First-principles data

r2SCAN+rVV10 shifted to the HSE06 gap predicts that Sr2CaAsN (Imma) has a refractive index along the a axis at 589 nm of 2.99, a refractive index at 589 nm for light polarized along b of 2.95 and a refractive index n in the crystallographic c direction at λ = 589 nm of 3.03.
DFT (r2SCAN) predicts that Ca4Ni3(CN)2C (C2/m) has a bulk modulus B_0 of 84 GPa.
DFT (r2SCAN) gives cubic COSc6Zn2 (Fm-3m, #225) (remark: metallic, and in good metals electrons carry most of the heat) a Pugh's ratio B/G of 1.24, a longitudinal sound velocity of 7.24 km s⁻¹, a speed of sound (transverse waves) of 4.51 km s⁻¹, an average elastic wave velocity v_m of 4.97 km s⁻¹, a Θ_D of 573 K and a theoretical minimum κ_L of 1.4 W/m-K.
DFT (r2SCAN) gives monoclinic In3Ni2Sr2 (C2/m, #12) a Ni 3d orbital occupancy per atom of 9.0, a barycentre of the filled part of the Ni 3d band referenced to the Fermi energy of -1.46 eV, an In 5s orbital occupancy per atom of 1.3, a barycentre of the filled part of the In 5s band referenced to the Fermi energy of -5.68 eV, an In 5p orbital occupancy per atom of 2.6 and a barycentre of the filled part of the In 5p band referenced to the Fermi energy of -2.49 eV.
DFT (r2SCAN) gives L21 MnPd2Sn a Pd 4d contribution to N(E_F) in states per eV per Pd atom of 0.22, a Mn 3d contribution to N(E_F) in states per eV per Mn atom of 0.28, a Sn 5s contribution to N(E_F) in states per eV per Sn atom of 0.068 and a Sn 5p contribution to N(E_F) in states per eV per Sn atom of 0.49.
DFT (r2SCAN) predicts that orthorhombic Al2MoSc (Immm, #71) has a modulus of the molybdenum nuclear quadrupole coupling e²Qq/h of 1.41 MHz, a highest pure quadrupole resonance frequency of molybdenum of 0.424 MHz, a zz component of the Al electric-field-gradient tensor in its principal axis system of -2.60 ×10²¹ V/m², an aluminum electric field gradient (EFG) asymmetry parameter of 0.18, a modulus of the aluminum nuclear quadrupole coupling e²Qq/h of 9.21 MHz and a highest pure quadrupole resonance frequency of aluminum of 2.75 MHz.
DFT (r2SCAN) gives tetragonal CrNb2Pd9 (P4/mmm, #123) an avg. Bader vol. (Nb) of 12.7 Å3, an avg. Bader vol. (Cr) of 11.5 Å3 and an avg. Bader vol. (Pd) of 16.2 Å3.
DFT (r2SCAN) predicts that V2Ni6Ru (C2/m) has an avg. Bader vol. (V) of 9.1 Å3, an avg. Bader vol. (Ni) of 11.4 Å3 and an avg. Bader vol. (Ru) of 15.0 Å3.
DFT (r2SCAN) gives monoclinic LiO12P4Sm (C2/c, #15) an effective mass of holes at 4° to the bc-plane normal of 25 m₀, a m_h at 4° to [001] of 27 m₀ and a hole effective mass along [010] of 48 m₀.
r2SCAN+rVV10 predicts that tetragonal AsBa2Eu2OSb (I4mm, #107) has a first-neighbor distance r(Eu–O) of 2.45 Å, a first-neighbor distance r(Ba–O) of 2.78 Å, a first-neighbor distance r(Eu–As) of 3.23 Å and a first-neighbor distance r(Eu–Sb) of 3.38 Å.
r2SCAN+rVV10 gives monoclinic Rb2Sb2Tl (C2/m, #12) a small-sphere absorption in water over the 400–700 nm range of 13 μm²/μm³ and a small-sphere absorption in water over the 700–1350 nm range of 6.9 μm²/μm³.
DFT (r2SCAN) gives tetragonal H7Hf2Yb (I4mm, #107) a first-neighbor distance r(Hf–H) of 1.97 Å, a H–H nearest-neighbor distance of 2.10 Å and a first-neighbor distance r(Yb–H) of 2.26 Å.
DFT (r2SCAN) gives hexagonal AlC2CuTi4 (P-6m2, #187) a C 2p orbital occupancy per atom of 3.4 and a barycentre of the filled part of the C 2p band referenced to the Fermi energy of -3.46 eV.
r2SCAN+rVV10 gives NaTlZrCl6 (P-31c) a Bader partial charge averaged over Na sites of 0.88 e, a Bader partial charge averaged over Tl sites of 0.80 e, a Bader partial charge averaged over Zr sites of 2.46 e and a Bader partial charge averaged over Cl sites of -0.69 e.
r2SCAN+rVV10 predicts that triclinic C32H28MnO10 (P-1, #2) has an electron effective mass at 3° from the a axis of 5.7 m₀ and an electron effective mass m* along a direction tilted 5° from the reciprocal axis b* of 31 m₀.
r2SCAN+U gives orthorhombic CoKLuO3 (Cmcm, #63) an effective mass of holes in the c direction of 1.6 m₀ and a hole mass along the a-axis of 1.7 m₀.